Calculated properties

According to PW91, a neutral tantalum monovacancy in orthorhombic TaNbAsP (space group Imm2, no. 44) (vs. pure elements, 36 atoms/cell) (remark: doubtful: it includes the strain energy of another functional's geometry) has a formation energy of 3.6 eV. According to SevenNet-0 (machine-learned potential), a neutral molybdenum monovacancy (next to 3 S and 3 Se) in trigonal Mo2SSe3 (space group P3m1, no. 156) (vs. pure elements, 24 atoms/cell) (remark: doubtful: it includes the strain energy of another functional's geometry) has a formation energy of 4.2 eV. At the PBEsol level, a neutral Zn interstitial in MgZnO2 (space group Cm) (36-atom cell, from the pure elements) shows a formation energy of 4.2 eV. At the PBE+D3 level, a neutral gallium-on-aluminum antisite in rhombohedral indium gallium aluminum oxide In2GaAlO6 (space group R3, no. 146) (vs. pure elements, 40 atoms/cell) (remark: doubtful: it includes the strain energy of another functional's geometry) shows a formation energy of 2.9 eV. According to PBE, a neutral cobalt monovacancy (next to 11 Al and 1 Co) in monoclinic Co3Al8 intermetallic (space group C2/m, no. 12) (Co-rich environment, 33 atoms per supercell) (remark: doubtful: it includes the strain energy of another functional's geometry) has a formation energy of 2.1 eV. According to PET-OMAD-S (machine-learned potential), a neutral arsenic monovacancy (site 1 of 2) in rhombohedral tin arsenide Sn4As3 (space group R-3m, no. 166) (Sn-rich environment, 28 atoms per supercell) has a formation energy of 0.8 eV. According to MACE-MPA-0 (machine-learned potential), a neutral aluminum monovacancy (site 1 of 4) in triclinic GaAl2AsSb2 (space group P1, no. 1) (vs. pure elements, 24 atoms/cell) has a formation energy of 1.5 eV. According to PBE, a neutral titanium monovacancy in rhombohedral TiSiC2 (space group R3m, no. 160) (vs. pure elements, 28 atoms/cell) has a formation energy of 7.4 eV. At the PET-OMat-S+D3(BJ) (machine-learned potential) level, a neutral Se-on-S antisite (next to 3 In) in InGaSSe (space group P3m1) (32-atom cell, from the pure elements) shows a formation energy of 0.3 eV. At the PBE+D3(BJ) level, a neutral tungsten monovacancy in trigonal WTaS3Se (space group P3m1, no. 156) (vs. pure elements, 24 atoms/cell) shows a formation energy of 5.3 eV. According to PBE, a neutral germanium monovacancy (site 2 of 2) in rhombohedral GeSi4 (space group R3m, no. 160) (Si-rich environment, 30 atoms per supercell) (remark: doubtful: it includes the strain energy of another functional's geometry) has a formation energy of 3.2 eV. At the PBE level, a neutral platinum monovacancy in monoclinic platinum palladium telluride PtPdTe4 (space group P21/c, no. 14) (vs. pure elements, 24 atoms/cell) (remark: doubtful: it includes the strain energy of another functional's geometry) shows a formation energy of 0.3 eV. At the PET-MAD-S 1.6 (machine-learned potential) level, a neutral C-on-B antisite in BC2As (space group Pmm2) (under +1% of biaxial strain in the (100) plane, 32-atom cell, from the pure elements) shows a formation energy of 2.0 eV. According to PBE, a neutral germanium monovacancy (site 4 of 5) in monoclinic Ge7Si (space group C2/m, no. 12) (Ge-rich environment, 32 atoms per supercell) (remark: doubtful: it includes the strain energy of another functional's geometry) has a formation energy of 2.1 eV. At the PBEsol level, a neutral nitrogen monovacancy in rock salt hafnium(III) nitride (N-rich environment, 32 atoms per supercell) shows a formation energy of 3.6 eV. According to PBEsol, the neutral hydrogen interstitial in tetragonal hafnium titanium carbide Hf2TiC3 (space group I4/mmm, no. 139) (vs. pure elements, 30 atoms/cell) has a formation energy of 0.5 eV. At the LDA level, a neutral C vacancy in alpha-Ta2C (space group P-3m1) (27-atom cell, C-rich) (remark: doubtful: it includes the strain energy of another functional's geometry) shows a formation energy of 3.2 eV. According to MACE-MPA-0+D3(BJ) (machine-learned potential), a neutral oxygen monovacancy (site 3 of 5) in monoclinic SiO2 (silicon(IV) oxide) (space group C2, no. 5) (O-rich environment, 24 atoms per supercell) has a formation energy of 6.2 eV. At the PET-MAD-S 1.6 (machine-learned potential) level, a neutral germanium monovacancy (next to 3 Se and 3 Te) in trigonal SnGe2SeTe2 (space group P3m1, no. 156) (vs. pure elements, 24 atoms/cell) (remark: doubtful: it includes the strain energy of another functional's geometry) shows a formation energy of 0.1 eV. At the PBE+D3(BJ) level, a neutral sulfur-on-indium antisite in trigonal InGa3Se2S2 (space group P3m1, no. 156) (vs. pure elements, 32 atoms/cell) shows a formation energy of 2.3 eV. At the PBEsol level, a neutral Sn-on-Cd antisite in In2CdSnO4 (space group Pmm2) (32-atom cell, from the pure elements) shows a formation energy of 0.0 eV. At the LDA level, a neutral nickel monovacancy in cubic molybdenum nickel silicide MoNiSi (space group F-43m, no. 216) (vs. pure elements, 24 atoms/cell) (remark: doubtful: it includes the strain energy of another functional's geometry) shows a formation energy of -1.3 eV. At the PBE level, a neutral zinc-on-indium antisite in rhombohedral scandium zinc indium oxide ScZnInO4 (space group R3m, no. 160) (vs. pure elements, 28 atoms/cell) (remark: doubtful: it includes the strain energy of another functional's geometry) shows a formation energy of 2.3 eV. At the PBEsol level, a neutral manganese monovacancy in spinel MnRh2O4 (vs. pure elements, 28 atoms/cell) shows a formation energy of 2.1 eV.